Q: What does r2SCAN give for the tungsten-hydrogen pair (W_{Hf}–Hᵢ) in HfZrO₄ (HZO) (No. 7) (net magnetization 2 μB (q = +1), 1 μB (q = 0), metastable geometry for q = +1) (remark: a lower electronic state was found; from an extrapolated curve; such values missed their lab check)?
A: The Franck–Condon energy EFC in final charge state 0, from the ground-state geometry of initial charge state +1 is 2.43 eV.

Task: estimate the HSE06 result for interstitial Ta in wurtzite GaN (P63mc) (net spin 1 μB at charge +2 and 0 μB at charge +1, in a metastable form at charge +1) (remark: the same atoms are lower as another defect; a lower electronic state was found; such values missed their lab check).
Answer: Franck–Condon energy EFC in final charge state +2, from the ground-state geometry of initial charge state +1 0.61 eV, electron–phonon coupling strength (Huang–Rhys factor) in charge state +2, from the geometry of charge state +1 26, effective mode energy in charge state +2, one-dimensional +2/+1 configuration coordinate 19 meV, Franck–Condon energy EFC in final charge state +1, from the ground-state geometry of initial charge state +2 0.75 eV, electron–phonon coupling strength (Huang–Rhys factor) in charge state +1, from the geometry of charge state +2 29 and effective mode energy in charge state +1, one-dimensional +2/+1 configuration coordinate 23 meV

Q: What does HISS give for Tc on In's site in zinc-blende InP (F-43m) (net spin 2 μB at charge +2 and 1 μB at charge +1) (remark: such values missed their lab check)?
A: The Franck–Condon energy EFC in final charge state +2, from the ground-state geometry of initial charge state +1 is 0.12 eV, the electron–phonon coupling strength (Huang–Rhys factor) in charge state +2, from the geometry of charge state +1 is 5.9, the effective mode energy in charge state +2, one-dimensional +2/+1 configuration coordinate is 18 meV, the Franck–Condon energy EFC in final charge state +1, from the ground-state geometry of initial charge state +2 is 0.13 eV, the electron–phonon coupling strength (Huang–Rhys factor) in charge state +1, from the geometry of charge state +2 is 5.9 and the effective mode energy in charge state +1, one-dimensional +2/+1 configuration coordinate is 19 meV.

Q: What does r2SCAN give for the bismuth-carbon pair (BiSi–CSi) in Si (silicon) (total spin moment of 1 μB in the 0 charge state and 0 μB in the -1 charge state) (remark: such values missed their lab check)?
A: The Franck–Condon energy EFC in final charge state 0, from the ground-state geometry of initial charge state -1 is 0.12 eV, the electron–phonon coupling strength (Huang–Rhys factor) in charge state 0, from the geometry of charge state -1 is 4.6, the effective mode energy in charge state 0, one-dimensional 0/-1 configuration coordinate is 26 meV, the Franck–Condon energy EFC in final charge state -1, from the ground-state geometry of initial charge state 0 is 0.09 eV, the electron–phonon coupling strength (Huang–Rhys factor) in charge state -1, from the geometry of charge state 0 is 3.8 and the effective mode energy in charge state -1, one-dimensional 0/-1 configuration coordinate is 24 meV.

Task: estimate the r2SCAN result for the aluminum-nitrogen pair (AlGe–NGe) in Ge (germanium) (total spin moment of 1 μB in the -1 charge state and 0 μB in the -2 charge state) (remark: one charge is never the lowest (negative U); such values missed their lab check).
Answer: Franck–Condon energy EFC in final charge state -1, from the ground-state geometry of initial charge state -2 0.25 eV, electron–phonon coupling strength (Huang–Rhys factor) in charge state -1, from the geometry of charge state -2 16, effective mode energy in charge state -1, one-dimensional -1/-2 configuration coordinate 16 meV, Franck–Condon energy EFC in final charge state -2, from the ground-state geometry of initial charge state -1 0.21 eV, electron–phonon coupling strength (Huang–Rhys factor) in charge state -2, from the geometry of charge state -1 15 and effective mode energy in charge state -2, one-dimensional -1/-2 configuration coordinate 14 meV

Task: estimate the HISS result for the phosphorus-vacancy pair (PSi–VSi) in 4H-silicon carbide (hexagonal and quasi-cubic Si sites, net spin 3 μB at charge 0 and 2 μB at charge -1, metastable configuration at charge -1) (remark: the spin is unsure; such values missed their lab check).
Answer: Franck–Condon energy EFC in final charge state 0, from the ground-state geometry of initial charge state -1 0.42 eV, electron–phonon coupling strength (Huang–Rhys factor) in charge state 0, from the geometry of charge state -1 6.1, effective mode energy in charge state 0, one-dimensional 0/-1 configuration coordinate 61 meV, Franck–Condon energy EFC in final charge state -1, from the ground-state geometry of initial charge state 0 0.34 eV, electron–phonon coupling strength (Huang–Rhys factor) in charge state -1, from the geometry of charge state 0 5.0 and effective mode energy in charge state -1, one-dimensional 0/-1 configuration coordinate 60 meV

Task: estimate the HISS result for the titanium-hydrogen pair (Ti_{Al}–Hᵢ) in AlN (aluminum nitride) (net magnetization 0 μB (q = +2), 1 μB (q = +1), metastable geometry for q = +2) (remark: one charge is never the lowest (negative U); the pair isn't bound at some charges; such values missed their lab check).
Answer: Franck–Condon energy EFC in final charge state +2, from the ground-state geometry of initial charge state +1 1.00 eV, electron–phonon coupling strength (Huang–Rhys factor) in charge state +2, from the geometry of charge state +1 13, effective mode energy in charge state +2, one-dimensional +2/+1 configuration coordinate 69 meV, Franck–Condon energy EFC in final charge state +1, from the ground-state geometry of initial charge state +2 1.02 eV, electron–phonon coupling strength (Huang–Rhys factor) in charge state +1, from the geometry of charge state +2 15 and effective mode energy in charge state +1, one-dimensional +2/+1 configuration coordinate 64 meV

Task: estimate the HISS result for the aluminum-vacancy pair (AlGa–VZn) in monoclinic InGaZnO₄ (IGZO) (No. 10) (ordered cations, spin moment of 1 μB in the +1 charge state and 0 μB in the 0 charge state) (remark: one charge is never the lowest (negative U); such values missed their lab check).
Answer: Franck–Condon energy EFC in final charge state +1, from the ground-state geometry of initial charge state 0 1.57 eV, electron–phonon coupling strength (Huang–Rhys factor) in charge state +1, from the geometry of charge state 0 44, effective mode energy in charge state +1, one-dimensional +1/0 configuration coordinate 32 meV, Franck–Condon energy EFC in final charge state 0, from the ground-state geometry of initial charge state +1 1.73 eV, electron–phonon coupling strength (Huang–Rhys factor) in charge state 0, from the geometry of charge state +1 45 and effective mode energy in charge state 0, one-dimensional +1/0 configuration coordinate 36 meV

Task: estimate the DD-r²SCAN result for gallium-site rhodium (RhGa) in GaAs (gallium arsenide) (total spin moment of 1 μB in the +1 charge state and 2 μB in the 0 charge state) (remark: the spin is unsure; such values missed their lab check).
Answer: Franck–Condon energy EFC in final charge state +1, from the ground-state geometry of initial charge state 0 0.12 eV, electron–phonon coupling strength (Huang–Rhys factor) in charge state +1, from the geometry of charge state 0 8.6, effective mode energy in charge state +1, one-dimensional +1/0 configuration coordinate 13 meV, Franck–Condon energy EFC in final charge state 0, from the ground-state geometry of initial charge state +1 0.13 eV, electron–phonon coupling strength (Huang–Rhys factor) in charge state 0, from the geometry of charge state +1 8.8 and effective mode energy in charge state 0, one-dimensional +1/0 configuration coordinate 14 meV

Q: What does HSE06 give for a native phosphorus interstitial (Pᵢ) in GaP (gallium phosphide) (net magnetization 0 μB (q = +1), 1 μB (q = 0), metastable geometry for q = +1) (remark: such values missed their lab check)?
A: The Franck–Condon energy EFC in final charge state +1, from the ground-state geometry of initial charge state 0 is 0.25 eV, the electron–phonon coupling strength (Huang–Rhys factor) in charge state +1, from the geometry of charge state 0 is 25, the effective mode energy in charge state +1, one-dimensional +1/0 configuration coordinate is 9 meV, the Franck–Condon energy EFC in final charge state 0, from the ground-state geometry of initial charge state +1 is 0.26 eV, the electron–phonon coupling strength (Huang–Rhys factor) in charge state 0, from the geometry of charge state +1 is 19 and the effective mode energy in charge state 0, one-dimensional +1/0 configuration coordinate is 13 meV.

Task: estimate the DD-r²SCAN result for aluminum-site silver (AgAl) in α-alumina (No. 167) (total spin moment of 2 μB in the 0 charge state and 1 μB in the -1 charge state) (remark: such values missed their lab check).
Answer: Franck–Condon energy EFC in final charge state 0, from the ground-state geometry of initial charge state -1 1.22 eV, electron–phonon coupling strength (Huang–Rhys factor) in charge state 0, from the geometry of charge state -1 21, effective mode energy in charge state 0, one-dimensional 0/-1 configuration coordinate 47 meV, Franck–Condon energy EFC in final charge state -1, from the ground-state geometry of initial charge state 0 1.30 eV, electron–phonon coupling strength (Huang–Rhys factor) in charge state -1, from the geometry of charge state 0 23 and effective mode energy in charge state -1, one-dimensional 0/-1 configuration coordinate 46 meV

Task: estimate the DD-r²SCAN result for calcium-site yttrium (YCa) in fluorite calcium fluoride (net magnetization 1 μB (q = 0), 0 μB (q = -1), metastable geometry for q = -1) (remark: one charge is never the lowest (negative U); such values missed their lab check).
Answer: Franck–Condon energy EFC in final charge state 0, from the ground-state geometry of initial charge state -1 1.62 eV, electron–phonon coupling strength (Huang–Rhys factor) in charge state 0, from the geometry of charge state -1 41, effective mode energy in charge state 0, one-dimensional 0/-1 configuration coordinate 33 meV, effective mode energy in charge state -1, one-dimensional 0/-1 configuration coordinate 38 meV and free-to-bound emission linewidth at 0 K (hole capture in charge state -1) 0.64 eV